## otherwise hydrogen-covered silicon (001)-(2×1) surface, reaction PH3(g) → PH2* + H* (dissociative adsorption) at the two atoms of one dimer (bare Si and bare Si), slab model with a 2.36 nm² lateral cell
RPBE//r2SCAN+rVV10 results
remark: r2SCAN+rVV10 missed its lab check on barriers
Ea (relative to the adsorbed state): 0.56 eV
ΔETS with reactants at infinite separation as reference: -0.02 eV
reverse barrier: 1.89 eV

## methylated amorphous SiO2 as a model for SiOCH, with 2.8 Si–CH3 nm⁻² and 1.4 OH nm⁻², reaction O-H* + SiMe(NMe2)3 → O-SiMe(NMe2)2* + HNMe2 (SiMe(NMe2)3 = tris(dimethylamino)(methyl)silane), 1.45 nm² of surface per supercell
r2SCAN+rVV10 results
remark: this method missed its lab check on barriers; one patch of a glass that a learned potential made; the slab may have a lower form
activation energy Ea referenced to the adsorbed state: 0.60 eV
ΔE‡ relative to the separated reactants: -0.30 eV